According to DFT-PBEsol, orthorhombic Ti<sub>2</sub>TaPd<sub>3</sub>Ge<sub>3</sub> (space group Amm2) has a density of states within about 0.4 eV of the Fermi level of 0.579 states/eV per atom. At the DFT-PBE level, the (10-10) surface plane of hexagonal tungsten mononitride (WN) (space group P6<sub>3</sub>mc) (10.0-Å-thick slab) shows a density of states within about 0.4 eV of the Fermi level of 0.603 states/eV per atom. At the DFT-r2SCAN level, trigonal HfRuP (space group P31m) shows a density of states within about 0.4 eV of the Fermi level of 0.458 states/eV per atom. At the vdW-DF-C09 level, the S<sub>As</sub> defect in rhombohedral Ga<sub>2</sub>NAs (space group R3m) (1-in-7 replacement) shows a density of states within about 0.4 eV of the Fermi level of 0.107 states/eV per atom. According to DFT (LDA), triclinic TaNbRe<sub>2</sub>Si<sub>8</sub> (space group P-1) has a density of states within about 0.4 eV of the Fermi level of 0.215 states/eV per atom. According to r2SCAN+rVV10, the Nb<sub>Ta</sub><sup>0</sup> defect (site 3 of 5) in monoclinic Ta<sub>5</sub>NbN<sub>6</sub> (space group Pm) (calculated in a cell of 24 atoms) (remark: doubtful) has a density of states within about 0.4 eV of the Fermi level of 0.104 states/eV per atom. At the optB88-vdW level, TiMoAg2Al4 (space group P4/mmm, #123) shows a density of states within about 0.4 eV of the Fermi level of 0.641 states/eV per atom, a spin polarisation near the Fermi level of 9.51 % and a largest spin moment on one atom of 0.942 μB. At the DFT-PBE level, the V<sub>Ba</sub><sup>0</sup> defect in 2H-barium cobaltate (calculated in a cell of 30 atoms) shows a density of states within about 0.4 eV of the Fermi level of 0.408 states/eV per atom, a spin polarisation near the Fermi level of -71.21 %, a net spin moment of the cell of 7.984 μB and a largest spin moment on one atom of 0.946 μB. At the MS2 level, FeNiAs4 (space group R-3m) shows a density of states within about 0.4 eV of the Fermi level of 0.488 states/eV per atom. According to revPBE, Pt substituting for Co in CoP3 (space group Im-3) (1 in 8) (remark: doubtful) has a density of states within about 0.4 eV of the Fermi level of 0.167 states/eV per atom. At the DFT-PBE level, Heusler LiAg2Sn (space group Fm-3m) shows a density of states within about 0.4 eV of the Fermi level of 0.246 states/eV per atom. At the DFT-r2SCAN level, the V<sub>Al</sub><sup>0</sup> defect in monoclinic Y<sub>2</sub>AlSi<sub>2</sub> (space group C2/m) (biaxially strained by +1.5% in the (001) plane, cell of 35 atoms) shows a density of states within about 0.4 eV of the Fermi level of 0.465 states/eV per atom. At the DFT-r2SCAN level, the Ti<sub>Ta</sub> defect (site 2 of 4) in trigonal Ta<sub>2</sub>VN<sub>3</sub> (space group P3) (with 8.33% titanium) shows a density of states within about 0.4 eV of the Fermi level of 0.151 states/eV per atom. At the rSCAN level, cubic FeMo (space group Pm-3m) shows a density of states within about 0.4 eV of the Fermi level of 0.768 states/eV per atom, a spin polarisation near the Fermi level of 26.76 % and a largest spin moment on one atom of 2.543 μB. At the DFT-PBE level, the Ti<sub>Ta</sub> defect in orthorhombic TaWMo<sub>2</sub> (space group Cmm2) (with 25% titanium) shows a density of states within about 0.4 eV of the Fermi level of 0.592 states/eV per atom. At the DFT-PBEsol level, the V<sub>C</sub><sup>0</sup> defect (site 2 of 3) in orthorhombic HfTaNbC<sub>3</sub> (space group Imm2) (calculated in a cell of 30 atoms) shows a density of states within about 0.4 eV of the Fermi level of 0.290 states/eV per atom. At the DFT-PBEsol level, the V<sub>Fe</sub><sup>0</sup> defect in monoclinic FeNi<sub>3</sub>B<sub>4</sub> (space group Pm) (calculated in a cell of 32 atoms) shows a density of states within about 0.4 eV of the Fermi level of 0.397 states/eV per atom, a spin polarisation near the Fermi level of -2.91 %, a net spin moment of the cell of 0.981 μB and a largest spin moment on one atom of 0.544 μB. At the DFT (LDA) level, the V<sub>Zr</sub><sup>0</sup> defect in trigonal ZrTa<sub>2</sub>C<sub>3</sub> (space group P-3m1) (calculated in a cell of 24 atoms) shows a density of states within about 0.4 eV of the Fermi level of 0.264 states/eV per atom. According to DFT-PBE, NbTi3Si4 (space group Pmmm) has a density of states within about 0.4 eV of the Fermi level of 0.610 states/eV per atom. At the PBE+D3(BJ) level, the V<sub>Se</sub><sup>0</sup> defect (site 4 of 4) in orthorhombic NbW<sub>3</sub>Se<sub>8</sub> (space group Pmm2) (calculated in a cell of 24 atoms) (remark: doubtful: the average over energy may be far from the value at the Fermi level itself, and can even change the other way) shows a density of states within about 0.4 eV of the Fermi level of 0.198 states/eV per atom. At the DFT-r2SCAN level, tetragonal molybdenum monoboride(110) (6.5-Å-thick slab) shows a density of states within about 0.4 eV of the Fermi level of 0.449 states/eV per atom. At the DFT-r2SCAN level, orthorhombic Sc<sub>3</sub>CuAu<sub>2</sub>Si<sub>3</sub> (space group Amm2) shows a density of states within about 0.4 eV of the Fermi level of 0.218 states/eV per atom. At the DFT-PBEsol level, tetragonal KPb (space group P4/mmm) shows a density of states within about 0.4 eV of the Fermi level of 0.721 states/eV per atom, a Drude plasma energy (mean over directions) of 6.071 eV, a Drude plasma energy (in the basal plane) of 7.325 eV, a resistivity times mean free path, ρλ (mean over directions) of 12.88 10⁻¹⁶ Ω m², a resistivity times mean free path, ρλ (in the basal plane) of 9.139 10⁻¹⁶ Ω m² and a resistivity times mean free path, ρλ (along c) of 70.64 10⁻¹⁶ Ω m². According to DFT-PBEsol, the W<sub>Ti</sub> defect (site 2 of 2) in monoclinic Ti<sub>2</sub>AgAl<sub>5</sub> (space group P2) (with 12.5% tungsten) has a density of states within about 0.4 eV of the Fermi level of 0.656 states/eV per atom.